Relaxed structures from a DFT study of these cases:
- an O vacancy with added NH near the interface of SiO2 on the polar faces of 4H-SiC (model 3)
- an O vacancy near the interface of SiO2 on the polar faces of 4H-SiC (model 3)

They can include metastable forms and reference structures, such as a clean host or a free molecule. Learned potentials proposed many of the starting structures, and made any amorphous part.

A periodic cell (C91H9NO61Si119, charge -1, net moment 1 μB), relaxed in r2SCAN:
281
Lattice="11.0972 0 0 -0.4268 11.089 0 -0.2774 0.1456 26.3739" pbc="T T T"
C 4.122 4.501 0.594
C 3.272 7.487 0.574
C 0.035 0.055 0.728
C 8.029 0.792 0.656
C 5.027 1.528 0.683
C 1.957 2.187 0.735
C 10.128 3.014 0.712
C 7.131 3.767 0.665
C 1.154 5.223 0.729
C 6.311 6.711 0.743
C 5.507 9.648 0.661
C 9.297 5.968 0.777
C 0.331 8.174 0.774
C 8.508 8.988 0.803
C 2.411 10.412 0.82
Si 3.715 2.755 1.221
Si 9.77 1.265 1.26
Si 6.735 2.029 1.298
Si 0.725 3.5 1.322
Si 8.847 4.244 1.308
Si 5.848 4.985 1.294
Si 2.864 5.742 1.255
Si 8.029 7.206 1.325
Si 5.011 7.943 1.286
Si 4.186 10.886 1.266
Si -0.106 6.457 1.353
Si 2.027 8.659 1.359
Si 10.228 9.448 1.39
Si 7.172 10.187 1.357
Si 1.623 0.545 1.602
C 3.723 2.76 3.148
C 9.73 1.274 3.183
C 6.727 2.02 3.185
C 0.748 3.497 3.213
C 8.855 4.235 3.201
C 5.86 4.98 3.181
C 2.885 5.729 3.165
C -0.096 6.457 3.235
C 8.017 7.215 3.211
C 5.01 7.94 3.183
C 2.041 8.664 3.244
C 7.165 10.162 3.226
C 4.17 10.886 3.181
C 10.178 9.424 3.265
C 1.615 0.542 3.39
Si 6.302 0.297 3.838
Si 8.44 2.507 3.827
Si 5.438 3.255 3.809
Si 2.46 3.999 3.817
Si 7.578 5.474 3.827
Si 4.585 6.214 3.822
Si 6.725 8.43 3.837
Si 3.744 9.167 3.849
Si 3.346 1.046 3.871
Si 0.312 1.791 3.893
Si 10.566 4.733 3.85
Si 1.611 6.942 3.861
Si 9.727 7.693 3.865
Si 0.769 9.884 3.93
Si 8.881 10.651 3.861
C 6.306 0.291 5.729
C 8.441 2.507 5.723
C 5.446 3.252 5.707
C 2.466 3.994 5.719
C 10.575 4.733 5.742
C 7.581 5.471 5.721
C 4.591 6.212 5.717
C 6.727 8.422 5.729
C 3.744 9.17 5.742
C 8.874 10.642 5.749
C 3.336 1.041 5.753
C 0.324 1.782 5.77
C 1.613 6.945 5.75
C 9.723 7.687 5.752
C 0.765 9.895 5.799
Si 6.728 2.019 6.346
Si 5.871 4.978 6.347
Si 1.619 0.548 6.391
Si 9.717 1.279 6.379
Si 3.747 2.767 6.364
Si 0.761 3.507 6.379
Si 8.866 4.237 6.355
Si 2.891 5.715 6.368
Si -0.094 6.457 6.384
Si 8.013 7.193 6.365
Si 5.019 7.931 6.364
Si 2.045 8.664 6.401
Si 10.148 9.405 6.399
Si 7.162 10.143 6.364
Si 4.178 10.891 6.378
C 6.728 2.015 8.225
C 3.743 2.763 8.242
C 8.873 4.239 8.233
C 5.869 4.977 8.231
C 8.022 7.192 8.247
C 5.016 7.927 8.248
C 7.165 10.132 8.246
C 1.62 0.546 8.272
C 9.724 1.27 8.25
C 0.767 3.504 8.262
C 2.887 5.717 8.253
C -0.09 6.462 8.271
C 2.041 8.666 8.284
C 10.152 9.402 8.28
C 4.174 10.889 8.255
Si 7.162 3.745 8.849
Si 8.008 0.775 8.862
Si 5.017 1.533 8.882
Si 2.048 2.273 8.916
Si 10.151 2.999 8.877
Si 4.155 4.481 8.885
Si 1.185 5.229 8.91
Si 9.302 5.962 8.895
Si 6.314 6.707 8.866
Si 3.312 7.431 8.917
Si 0.336 8.182 8.941
Si 8.452 8.907 8.918
Si 5.453 9.651 8.882
Si 2.469 10.394 8.909
Si -0.514 11.126 8.904
C 8.002 0.764 10.727
C 10.149 2.984 10.75
C 7.16 3.752 10.716
C 6.321 6.715 10.737
C 5.015 1.536 10.769
C 2.053 2.279 10.815
C 4.143 4.484 10.769
C 1.177 5.231 10.798
C 9.316 5.957 10.786
C 3.305 7.426 10.82
C 8.464 8.895 10.829
C 5.452 9.645 10.761
C 2.473 10.396 10.793
C -0.504 11.117 10.783
C 0.345 8.188 10.857
Si 6.742 2.027 11.338
Si 5.863 4.991 11.306
Si 1.622 0.546 11.433
Si 9.709 1.245 11.359
Si 0.744 3.504 11.42
Si 8.873 4.217 11.368
Si 8.026 7.149 11.445
Si 5.026 7.918 11.389
Si 7.162 10.132 11.39
Si 4.183 10.889 11.393
Si 3.764 2.777 11.477
Si 2.867 5.696 11.472
Si -0.082 6.458 11.473
Si 2.058 8.691 11.488
Si 10.167 9.423 11.508
C 5.827 5.019 13.11
C 9.71 1.187 13.191
C 6.762 2.028 13.177
C 8.876 4.2 13.221
C 1.639 0.574 13.296
C 0.713 3.51 13.276
C 5.026 7.894 13.259
C 7.148 10.106 13.263
C 4.205 10.892 13.268
C 3.802 2.791 13.446
C 2.851 5.681 13.416
C -0.068 6.463 13.387
C 8.024 7.098 13.368
C 2.088 8.72 13.417
C 10.176 9.433 13.468
Si 6.331 0.336 13.792
Si 8.499 2.446 13.805
Si 3.366 1.029 13.914
Si 0.253 1.766 13.892
Si 5.644 3.349 13.914
Si 10.516 4.724 13.93
Si 7.494 5.265 13.905
Si 4.596 6.166 13.867
Si 6.739 8.349 13.85
Si 1.643 6.996 14.023
Si 9.722 7.667 14.015
Si 3.856 9.177 13.957
Si 8.815 10.642 13.972
Si 2.373 3.914 14.056
Si 0.824 10.003 14.07
C 6.801 4.105 15.32
O 6.417 0.521 15.412
O 3.433 0.853 15.535
N -0.045 1.832 15.49
O 10.187 4.876 15.549
O 4.698 6.049 15.504
H 9.7 7.652 15.497
O 6.681 8.229 15.478
O 4.228 9.178 15.588
O 8.456 10.664 15.603
O 2.047 3.689 15.678
O 1.759 7.224 15.659
O 1.047 10.237 15.714
H 7.51 3.435 15.815
H 6.272 4.611 16.103
Si 7.131 11.108 16.438
Si 0.949 2.641 16.492
Si 5.539 8.776 16.494
Si 2.375 0.226 16.592
Si 10.499 4.906 17.131
Si 4.587 6.135 17.108
Si 1.782 6.836 17.226
O 6.337 9.949 17.284
O 1.759 1.519 17.365
O 7.906 1.213 17.455
O 0.46 6.035 17.506
O 5.136 7.604 17.536
O 0.089 3.527 17.581
O 3.07 5.937 17.558
O 2.697 10.559 17.814
O 5.392 4.97 17.871
O 9.279 5.47 18.067
O 1.767 7.948 18.405
Si 7.568 1.705 18.929
O 6.97 3.207 18.945
Si 5.676 4.136 19.218
Si 2.551 10.556 19.418
Si 9.608 6.28 19.455
O 10.467 7.679 19.468
O 6.507 0.717 19.679
O 4.431 3.201 19.655
Si 0.87 8.266 19.725
O 8.953 1.676 19.776
O 3.8 9.629 19.92
O 1.125 9.874 19.871
O 8.162 6.687 20.041
O 3.049 0.95 20.087
O 5.986 5.203 20.396
O 10.419 5.198 20.378
O 5.853 7.87 20.506
Si 3.824 2.192 20.775
Si 6.755 6.563 20.805
Si 4.755 8.946 21.026
O 1.348 7.646 21.164
Si 6.261 0.618 21.288
Si 9.026 1.718 21.38
O 5.014 1.56 21.684
O 5.57 10.171 21.734
O 2.901 3.051 21.783
Si 10.341 4.51 21.831
O 9.394 3.206 21.852
O 10.107 0.678 21.98
O 7.588 1.241 21.983
O 3.805 8.139 22.05
O 2.773 5.708 22.091
Si 2.454 7.29 22.287
O 7.087 6.429 22.393
O 0.673 4.152 22.47
Si 2.276 4.266 22.633
O 9.628 5.58 22.79
O 8.741 9.647 23.242
Si 8.241 6.02 23.437
Si 9.496 11.074 23.42
O 2.009 7.603 23.857
O -0.13 11.038 24.091
O 2.691 4.209 24.216
O 8.666 7.294 24.321
Si 8.057 8.758 24.411
O 9.027 0.84 24.451
O 7.751 4.932 24.498
O 6.45 8.633 24.506
O 5.269 4.128 24.6
O 7.146 2.441 24.652
O 4.083 6.414 24.746
O 3.957 9.12 24.677
O 5.952 11.116 24.655
Si 3.167 7.737 25.039
Si 3.913 4.832 25.103
Si 7.59 1 25.178
Si 6.751 3.884 25.189
Si 5.382 9.684 25.18
Si 0.818 0.397 25.545
O 1.363 1.97 25.687
O 8.536 9.46 25.779
O 1.741 10.549 25.768
H 4.758 1.657 25.958
H 9.883 3.184 25.988
H 0.825 5.362 26.003
H 6.051 6.854 26.021
H 0.054 8.329 26.05
H 9.057 6.126 26.062

A periodic cell (C91H9NO61Si119, charge -2), relaxed in r2SCAN:
281
Lattice="11.0972 0 0 -0.4268 11.089 0 -0.2774 0.1456 26.3739" pbc="T T T"
C 4.112 4.505 0.592
C 3.262 7.493 0.572
C 0.026 0.058 0.734
C 8.021 0.795 0.658
C 5.015 1.533 0.685
C 1.948 2.194 0.733
C 10.118 3.018 0.715
C 7.119 3.771 0.67
C 1.145 5.229 0.729
C 6.302 6.717 0.746
C 5.499 9.649 0.662
C 9.286 5.973 0.781
C 0.32 8.181 0.78
C 8.498 8.992 0.811
C 2.403 10.419 0.827
Si 3.7 2.761 1.219
Si 9.76 1.271 1.268
Si 6.725 2.027 1.308
Si 0.716 3.505 1.328
Si 8.839 4.247 1.317
Si 5.834 4.995 1.301
Si 2.856 5.748 1.26
Si 8.017 7.211 1.332
Si 5 7.946 1.294
Si 4.181 10.889 1.278
Si -0.114 6.461 1.362
Si 2.02 8.664 1.367
Si 10.217 9.454 1.4
Si 7.16 10.194 1.365
Si 1.612 0.556 1.608
C 3.714 2.766 3.147
C 9.72 1.28 3.19
C 6.719 2.025 3.188
C 0.738 3.502 3.219
C 8.847 4.24 3.204
C 5.849 4.983 3.184
C 2.875 5.734 3.169
C -0.106 6.463 3.24
C 8.008 7.219 3.216
C 5.003 7.944 3.19
C 2.033 8.667 3.248
C 7.158 10.165 3.234
C 4.16 10.891 3.185
C 10.169 9.43 3.271
C 1.607 0.549 3.395
Si 6.291 0.303 3.835
Si 8.43 2.514 3.828
Si 5.432 3.255 3.814
Si 2.452 4.003 3.817
Si 10.558 4.739 3.85
Si 7.57 5.474 3.831
Si 4.577 6.218 3.821
Si 6.717 8.434 3.842
Si 3.736 9.173 3.849
Si 3.344 1.05 3.877
Si 0.304 1.796 3.895
Si 1.603 6.947 3.862
Si 9.72 7.698 3.872
Si 0.766 9.888 3.934
Si 8.872 10.655 3.864
C 6.302 0.293 5.731
C 8.438 2.51 5.726
C 5.443 3.255 5.712
C 2.464 3.997 5.723
C 10.572 4.737 5.745
C 7.579 5.476 5.726
C 4.588 6.214 5.72
C 6.724 8.424 5.735
C 3.742 9.17 5.746
C 3.332 1.044 5.76
C 0.322 1.785 5.776
C 1.612 6.948 5.755
C 9.72 7.693 5.761
C 0.764 9.899 5.803
C 8.871 10.647 5.755
Si 6.723 2.023 6.347
Si 5.868 4.981 6.347
Si 1.615 0.55 6.397
Si 9.714 1.284 6.38
Si 3.743 2.772 6.367
Si 0.758 3.512 6.38
Si 8.862 4.242 6.355
Si 2.888 5.717 6.372
Si -0.096 6.463 6.387
Si 8.009 7.198 6.368
Si 5.016 7.933 6.367
Si 2.042 8.668 6.404
Si 10.146 9.412 6.403
Si 7.156 10.147 6.364
Si 4.172 10.893 6.378
C 6.717 2.02 8.228
C 8.867 4.246 8.236
C 5.861 4.984 8.234
C 7.152 10.14 8.248
C 1.604 0.551 8.287
C 9.713 1.28 8.255
C 3.73 2.772 8.251
C 0.757 3.512 8.268
C 2.88 5.721 8.264
C -0.094 6.472 8.277
C 8.011 7.201 8.253
C 5.008 7.93 8.256
C 2.034 8.671 8.293
C 10.146 9.417 8.29
C 4.16 10.89 8.258
Si 7.153 3.754 8.844
Si 10.989 0.055 8.925
Si 8.002 0.781 8.86
Si 5.002 1.535 8.873
Si 2.033 2.28 8.918
Si 10.142 3.005 8.88
Si 4.153 4.489 8.896
Si 1.177 5.237 8.916
Si 9.295 5.975 8.889
Si 6.304 6.708 8.877
Si 3.304 7.436 8.923
Si 0.327 8.193 8.942
Si 8.443 8.92 8.915
Si 5.441 9.655 8.882
Si 2.455 10.4 8.911
C 7.991 0.771 10.726
C 7.156 3.758 10.707
C 10.981 0.061 10.826
C 4.988 1.535 10.756
C 2.034 2.286 10.817
C 10.138 2.997 10.759
C 4.146 4.492 10.791
C 1.17 5.239 10.815
C 9.309 5.981 10.775
C 6.309 6.71 10.754
C 3.291 7.433 10.832
C 8.452 8.914 10.813
C 5.436 9.648 10.765
C 2.449 10.405 10.804
C 0.329 8.207 10.864
Si 6.717 2.026 11.297
Si 8.869 4.246 11.349
Si 5.876 4.982 11.346
Si 1.598 0.559 11.434
Si 9.661 1.286 11.416
Si 0.73 3.511 11.42
Si 8.015 7.171 11.438
Si 5.019 7.916 11.396
Si 7.15 10.141 11.38
Si 4.166 10.891 11.39
Si 3.749 2.779 11.471
Si 2.868 5.699 11.481
Si -0.096 6.473 11.473
Si 2.043 8.696 11.491
Si 10.141 9.44 11.507
C 6.71 2.002 13.1
C 8.899 4.251 13.171
C 5.862 4.98 13.16
C 1.602 0.584 13.315
C 9.604 1.281 13.312
C 0.707 3.513 13.302
C 8.025 7.134 13.333
C 5.021 7.886 13.27
C 7.129 10.113 13.255
C 4.18 10.884 13.274
C 3.776 2.78 13.429
C 2.856 5.677 13.439
C -0.069 6.486 13.395
C 2.076 8.723 13.433
C 10.153 9.457 13.48
Si 6.314 0.339 13.759
Si 0.215 1.788 13.837
Si 6.742 8.354 13.823
Si 3.35 1.032 13.903
Si 8.273 2.645 13.908
Si 5.646 3.29 13.948
Si 10.511 4.752 13.904
Si 4.629 6.138 13.859
Si 2.385 3.908 14.031
Si 7.54 5.27 13.988
Si 1.643 6.994 14.034
Si 9.697 7.681 14.008
Si 3.851 9.164 13.963
Si 8.771 10.661 13.958
Si 0.802 9.998 14.065
C 7.151 3.673 15.153
O 6.415 0.51 15.389
O 3.417 0.864 15.535
N -0.001 1.881 15.515
O 4.804 5.97 15.484
H 9.671 7.642 15.493
O 6.708 8.277 15.459
O 10.28 4.834 15.553
O 4.218 9.147 15.606
O 8.473 10.715 15.622
O 2.062 3.631 15.679
O 1.784 7.201 15.68
O 1.01 10.259 15.727
H 10.446 1.236 15.946
H 7.165 3.686 16.235
Si 7.101 11.097 16.432
Si 5.552 8.751 16.483
Si 2.403 0.193 16.591
Si 1.039 2.675 16.565
Si 10.549 4.905 17.132
Si 4.701 6.063 17.073
Si 1.872 6.789 17.236
O 6.315 9.945 17.289
O 1.746 1.469 17.388
O 7.91 1.19 17.458
O 3.173 5.893 17.534
O 0.572 5.956 17.549
O 5.219 7.544 17.514
O 0.101 3.497 17.615
O 5.508 4.876 17.799
O 2.741 10.543 17.805
O 9.334 5.489 18.051
O 1.849 7.9 18.42
Si 7.598 1.663 18.946
O 7.046 3.179 19.003
Si 5.738 4.112 19.195
Si 9.647 6.292 19.448
O 10.515 7.683 19.435
Si 2.595 10.547 19.412
O 4.484 3.183 19.633
O 6.52 0.689 19.685
Si 0.923 8.248 19.713
O 8.995 1.592 19.769
O 1.165 9.861 19.838
O 3.841 9.627 19.921
O 8.198 6.7 20.024
O 3.083 0.949 20.064
O 6.007 5.222 20.339
O 10.448 5.213 20.376
O 5.893 7.88 20.506
Si 3.857 2.192 20.761
Si 6.787 6.563 20.787
Si 4.787 8.939 21.036
O 1.37 7.651 21.164
Si 6.28 0.609 21.299
Si 9.056 1.692 21.376
O 5.031 1.554 21.682
O 2.926 3.061 21.747
O 5.59 10.166 21.75
O 9.42 3.195 21.794
Si 10.361 4.503 21.822
O 10.125 0.661 21.997
O 7.606 1.248 21.973
O 3.829 8.123 22.039
O 2.78 5.706 22.079
Si 2.472 7.286 22.295
O 0.694 4.132 22.448
O 7.11 6.394 22.368
Si 2.296 4.26 22.625
O 9.64 5.554 22.791
O 8.726 9.643 23.245
Si 8.25 6.002 23.437
Si 9.49 11.063 23.443
O 2.012 7.611 23.848
O -0.139 11.022 24.107
O 2.705 4.196 24.201
O 8.665 7.29 24.297
O 9.012 0.846 24.445
Si 8.045 8.75 24.417
O 7.757 4.914 24.491
O 6.439 8.621 24.502
O 5.272 4.145 24.59
O 5.954 11.106 24.647
O 7.126 2.437 24.653
O 4.065 6.414 24.736
O 3.954 9.12 24.665
Si 3.913 4.833 25.111
Si 3.162 7.742 25.052
Si 7.579 0.999 25.189
Si 6.744 3.882 25.201
Si 5.377 9.68 25.189
Si 0.81 0.396 25.561
O 1.342 1.973 25.681
O 8.523 9.454 25.779
O 1.736 10.555 25.771
H 4.746 1.659 25.961
H 9.874 3.188 25.991
H 0.811 5.369 26.004
H 6.045 6.86 26.025
H 9.049 6.13 26.068
H 0.041 8.339 26.056

A periodic cell (C91H9NO61Si119, charge +2, net moment 2 μB), relaxed in r2SCAN:
281
Lattice="11.0972 0 0 -0.4268 11.089 0 -0.2774 0.1456 26.3739" pbc="T T T"
C 4.125 4.508 0.596
C 3.273 7.5 0.576
C 0.027 0.05 0.733
C 8.027 0.791 0.657
C 5.03 1.535 0.68
C 1.972 2.159 0.71
C 10.13 3.009 0.713
C 7.133 3.767 0.667
C 1.161 5.214 0.727
C 6.31 6.714 0.744
C 5.506 9.652 0.662
C 9.297 5.968 0.775
C 0.33 8.175 0.768
C 8.503 8.983 0.797
C 2.419 10.44 0.801
Si 3.728 2.771 1.225
Si 9.75 1.267 1.268
Si 6.739 2.036 1.297
Si 0.706 3.508 1.337
Si 8.841 4.249 1.309
Si 5.851 4.99 1.295
Si 2.867 5.748 1.26
Si 8.023 7.206 1.327
Si 5.012 7.949 1.289
Si 4.203 10.896 1.273
Si -0.112 6.455 1.356
Si 2.015 8.652 1.365
Si 10.211 9.438 1.395
Si 7.169 10.189 1.355
Si 1.584 0.539 1.626
C 3.718 2.765 3.149
C 9.727 1.278 3.188
C 6.725 2.025 3.187
C 0.748 3.496 3.215
C 8.855 4.239 3.203
C 5.858 4.984 3.184
C 2.883 5.737 3.168
C -0.097 6.461 3.237
C 8.015 7.218 3.215
C 5.008 7.945 3.186
C 2.037 8.677 3.242
C 7.163 10.165 3.228
C 4.166 10.894 3.184
C 10.174 9.427 3.268
C 1.609 0.546 3.402
Si 6.3 0.302 3.837
Si 8.434 2.513 3.829
Si 5.436 3.261 3.81
Si 2.459 4.007 3.823
Si 7.574 5.478 3.829
Si 4.584 6.22 3.824
Si 6.721 8.434 3.837
Si 3.744 9.174 3.849
Si 3.344 1.054 3.875
Si 0.301 1.797 3.905
Si 10.559 4.741 3.854
Si 1.609 6.947 3.863
Si 9.72 7.697 3.87
Si 0.76 9.886 3.94
Si 8.873 10.655 3.864
C 6.298 0.298 5.728
C 8.435 2.514 5.727
C 5.439 3.259 5.71
C 2.459 4.004 5.726
C 10.571 4.741 5.747
C 7.578 5.477 5.726
C 4.586 6.218 5.721
C 6.722 8.428 5.732
C 3.738 9.176 5.743
C 3.327 1.05 5.761
C 0.319 1.792 5.779
C 1.611 6.955 5.755
C 9.719 7.697 5.76
C 0.761 9.905 5.808
C 8.869 10.651 5.755
Si 6.721 2.025 6.342
Si 5.865 4.985 6.341
Si 1.611 0.558 6.4
Si 9.711 1.289 6.38
Si 3.739 2.778 6.365
Si 0.756 3.517 6.385
Si 8.862 4.244 6.352
Si 2.888 5.723 6.372
Si -0.095 6.468 6.383
Si 8.007 7.201 6.361
Si 5.014 7.938 6.361
Si 2.042 8.674 6.403
Si 10.145 9.419 6.402
Si 7.153 10.152 6.356
Si 4.17 10.897 6.372
C 6.718 2.022 8.226
C 3.731 2.779 8.25
C 8.869 4.248 8.239
C 5.864 4.985 8.232
C 7.153 10.145 8.24
C 1.605 0.561 8.292
C 9.716 1.287 8.258
C 0.757 3.516 8.279
C 2.882 5.724 8.267
C -0.09 6.475 8.277
C 8.015 7.204 8.251
C 5.009 7.934 8.251
C 2.034 8.678 8.291
C 10.15 9.425 8.29
C 4.16 10.893 8.253
Si 8.006 0.784 8.85
Si 7.154 3.753 8.833
Si 10.991 0.064 8.925
Si 4.999 1.536 8.863
Si 2.038 2.288 8.921
Si 10.142 3.009 8.883
Si 4.157 4.493 8.889
Si 1.179 5.24 8.917
Si 9.303 5.975 8.878
Si 6.303 6.712 8.856
Si 3.304 7.442 8.915
Si 0.329 8.197 8.94
Si 8.446 8.93 8.889
Si 5.442 9.659 8.872
Si 2.455 10.407 8.91
C 8 0.77 10.717
C 4.986 1.533 10.743
C 7.157 3.749 10.709
C 6.315 6.713 10.745
C -0.114 0.076 10.836
C 2.041 2.299 10.834
C 10.139 3 10.782
C 4.154 4.495 10.8
C 1.174 5.242 10.823
C 9.317 5.976 10.779
C 3.294 7.437 10.823
C 8.464 8.937 10.794
C 5.439 9.649 10.759
C 2.448 10.413 10.803
C 0.332 8.208 10.865
Si 6.712 2.002 11.27
Si 8.865 4.238 11.328
Si 5.879 4.979 11.314
Si 8.034 7.212 11.342
Si 1.604 0.569 11.442
Si 9.656 1.287 11.43
Si 0.736 3.52 11.435
Si 5.013 7.922 11.383
Si 7.149 10.145 11.368
Si 4.163 10.89 11.384
Si 3.761 2.776 11.47
Si 2.871 5.713 11.477
Si -0.08 6.48 11.482
Si 2.047 8.706 11.485
Si 10.158 9.451 11.503
C 6.702 1.963 13.069
C 8.854 4.258 13.229
C 5.901 4.98 13.203
C 7.142 10.111 13.24
C 1.61 0.602 13.328
C 9.595 1.302 13.346
C 0.702 3.535 13.327
C 8.056 7.222 13.271
C 5.022 7.878 13.257
C 4.183 10.88 13.265
C 3.805 2.79 13.444
C 2.873 5.686 13.419
C -0.059 6.489 13.424
C 2.079 8.739 13.41
Si 7.593 5.503 13.528
C 10.167 9.481 13.464
Si 6.315 0.303 13.769
Si 6.716 8.386 13.826
Si 3.366 1.03 13.924
Si 0.227 1.788 13.877
Si 8.232 2.594 13.907
Si 5.656 3.239 13.913
Si 4.62 6.15 13.893
Si 10.513 4.762 13.954
Si 1.682 7.021 14.044
Si 9.744 7.726 14.01
Si 3.847 9.166 13.963
Si 8.777 10.659 13.994
Si 2.41 3.934 14.051
Si 0.816 10.01 14.069
C 7.013 3.237 15.321
O 6.449 0.434 15.389
O 6.689 8.185 15.442
O 3.443 0.847 15.544
N -0.004 1.998 15.546
O 4.806 5.884 15.49
H 9.623 7.673 15.484
O 10.149 4.743 15.566
O 1.944 7.291 15.649
O 4.238 9.142 15.585
O 8.471 10.619 15.625
O 2.145 3.707 15.687
O 1.006 10.277 15.713
H 7.263 4.207 15.776
H 6.813 2.566 16.144
Si 5.538 8.686 16.488
Si 7.123 11.011 16.466
Si 2.411 0.184 16.604
Si 1.103 2.758 16.579
Si 10.535 4.956 17.133
Si 4.629 5.992 17.092
Si 1.864 6.833 17.208
O 1.726 1.477 17.331
O 0.432 6.178 17.263
O 6.326 9.853 17.289
O 7.909 1.106 17.479
O 3.086 5.825 17.502
O 5.145 7.484 17.49
O 0.259 3.653 17.631
O 5.449 4.816 17.8
O 2.721 10.538 17.821
O 9.333 5.459 18.091
O 1.866 7.862 18.451
Si 7.594 1.619 18.961
O 7.017 3.126 18.952
Si 5.724 4.064 19.205
O 10.523 7.649 19.436
Si 2.587 10.528 19.442
Si 9.638 6.276 19.492
O 6.527 0.643 19.705
O 4.47 3.153 19.663
Si 0.918 8.227 19.734
O 8.991 1.597 19.777
O 1.157 9.837 19.847
O 3.836 9.608 19.933
O 3.067 0.931 20.08
O 8.194 6.695 20.052
O 6.028 5.183 20.326
O 10.456 5.192 20.395
O 5.864 7.838 20.503
Si 3.854 2.159 20.795
Si 6.774 6.536 20.794
Si 4.779 8.912 21.048
O 1.359 7.626 21.183
Si 6.285 0.568 21.319
Si 9.052 1.688 21.383
O 5.034 1.511 21.701
O 2.932 3.026 21.795
O 9.398 3.189 21.823
Si 10.36 4.482 21.841
O 5.593 10.125 21.774
O 10.144 0.671 22
O 7.617 1.205 21.993
O 2.778 5.681 22.105
O 3.819 8.107 22.064
Si 2.466 7.262 22.3
O 7.094 6.373 22.381
O 0.686 4.102 22.479
Si 2.288 4.234 22.639
O 9.647 5.549 22.804
O 8.726 9.643 23.242
Si 8.254 5.998 23.43
Si 9.495 11.056 23.423
O 2.012 7.588 23.867
O -0.128 10.998 24.106
O 2.694 4.191 24.231
O 8.666 7.284 24.305
Si 8.052 8.742 24.405
O 9.051 0.83 24.473
O 7.766 4.931 24.517
O 6.445 8.62 24.521
O 5.275 4.119 24.605
O 7.161 2.439 24.653
O 3.947 9.129 24.686
O 5.963 11.113 24.655
O 4.095 6.412 24.759
Si 3.176 7.732 25.031
Si 3.92 4.827 25.095
Si 7.601 0.997 25.171
Si 6.759 3.881 25.183
Si 5.382 9.684 25.172
Si 0.782 0.385 25.549
O 1.396 1.954 25.712
O 8.541 9.441 25.779
O 1.772 10.62 25.792
H 4.762 1.664 25.955
H 9.883 3.184 25.988
H 0.83 5.352 26.002
H 6.051 6.858 26.023
H 0.044 8.325 26.043
H 9.051 6.132 26.059
